DFT results

Formula, Case, Functional, Remark, Interaction energy (2.4 Å apart) [eV]
"Rh–Pb pair (neutral atoms, isolated)", "lowest potential curve found, separated-atom asymptote set to zero", scalar-relativistic MP2, "not checked against measurements; lacks spin-orbit coupling, which matters here; less sure, as one determinant describes the pair poorly", -2.813